Mn2NaSbSe in No. 99 was studied in r2SCAN meta-GGA, where its net spin moment equals 0.00 μB per atom.
Ca3Bi2 in P-3m1 was studied in r2SCAN meta-GGA, where its net spin moment equals 0.00 μB per atom.
Li2ThC3N6 in No. 182 was studied in DFT (PBEsol), where its net spin moment equals 0.00 μB per atom.
Within r2SCAN+rVV10, Sr2Ag in I4/mmm is found to have a net spin moment of 0.00 μB per atom.
Bi2SrRa3 in No. 71 was studied in DFT (PBEsol), where its net spin moment equals 0.00 μB per atom.
Within r2SCAN meta-GGA, Th2N2BrF in No. 160 is found to have a net spin moment of 0.00 μB per atom.
Within r2SCAN+rVV10, K2PoI6 in No. 225 is found to have a net spin moment of 0.00 μB per atom.
Within r2SCAN meta-GGA, CdPd5Se in No. 123 is found to have a net spin moment of 0.00 μB per atom.
Within r2SCAN+rVV10, Ti3O4F2 in P4/mmm is found to have a net spin moment of 0.00 μB per atom.
Within r2SCAN meta-GGA, GaNiHf in No. 189 is found to have a net spin moment of 0.00 μB per atom.
CsHICl in No. 127 was studied in r2SCAN+rVV10, where its net spin moment equals 0.00 μB per atom.
Within DFT (PBEsol), VFeTlS4 in No. 23 is found to have a net spin moment of 0.00 μB per atom.